When orthorhombic Co3 Ta1 [Fmmm] is calculated with optB88-vdW, the net magnetic moment is 0.5 μB per atom.
We ran PET-OMat-S (machine-learned potential) on MnV3P2 [I4mm] and found that its bulk modulus is 158 GPa.
When cubic Ag1 Cd2 Sc1 [Fm-3m] (+1.6% (111) biaxial strain, out-of-plane dimension fixed) is calculated with DFT (r2SCAN) (remark: without LO-TO splitting), the highest zone-center phonon frequency is 203 cm⁻¹.
When tetragonal Al1 Ca1 Ga3 [I4mm] is calculated with DFT (r2SCAN), the volume is 20 Å³ per atom.